C at the Σ3 (110) twist grain boundary in bcc W, interstitial, 1.17 solute atoms per nm²
functional: DFT (r2SCAN)
closest C-W approach: 2.04 Å
Bader charge on the carbon solute: -1.72 e
normal expansion relative to the clean grain boundary: 0.05 Å